compound & space group & case & theory & result \\
\hline
CdZnH4 & Cmmm & - & DFT (LDA) & volume 9 Å³/atom \\
Ni & P63/mmc & no spin & DFT (LDA) & D(E_F) 3.819 states/eV per atom; mean carrier speed at the Fermi energy 1.248 10⁵ m/s \\